Calculated properties

DD-r²SCANH run on CaCO3 [P212121, orthorhombic] finished: smallest vertical gap relative to the band gap E_g, both from DD-r2SCANH = 0.00 eV
DD-r²SCANH with spin-orbit coupling run on TlTaB2O6 [Pmn21, orthorhombic] finished: smallest vertical gap relative to the band gap E_g, both from DD-r2SCANH = 0.00 eV
DD-r²SCANH run on B3O4F [Fdd2, orthorhombic] finished: smallest vertical gap relative to the band gap E_g, both from DD-r2SCANH = 0.07 eV
DD-r²SCANH with spin-orbit coupling run on LiLuTe2 [P-3m1, trigonal] finished: smallest vertical gap relative to the band gap E_g, both from DD-r2SCANH = 1.14 eV
DD-r²SCANH with spin-orbit coupling run on Ba2AgReO6 [Fm-3m, cubic] finished: smallest vertical gap relative to the band gap E_g, both from DD-r2SCANH = 0.09 eV
DD-r²SCANH run on antifluorite Na2O finished: smallest vertical gap relative to the band gap E_g, both from DD-r2SCANH = 0.00 eV
DD-r²SCANH with spin-orbit coupling run on GaHfS3 [P3m1] finished: smallest vertical gap relative to the band gap E_g, both from DD-r2SCANH = 0.94 eV
DD-r²SCANH run on V2O5 [C2/m, monoclinic] finished: smallest vertical gap relative to the band gap E_g, both from DD-r2SCANH = 0.34 eV
DD-r²SCANH run on Li3AlF6 [R3, rhombohedral] finished: smallest vertical gap relative to the band gap E_g, both from DD-r2SCANH = 0.04 eV
DD-r²SCANH with spin-orbit coupling run on HgS2O7 [P21/c, monoclinic] finished: smallest vertical gap relative to the band gap E_g, both from DD-r2SCANH = 0.09 eV
DD-r²SCANH with spin-orbit coupling run on high-temperature hexagonal BaAl2O4 finished: smallest vertical gap relative to the band gap E_g, both from DD-r2SCANH = 0.15 eV
DD-r²SCANH with spin-orbit coupling run on Ta3O7F [Cmmm] finished: smallest vertical gap relative to the band gap E_g, both from DD-r2SCANH = 0.43 eV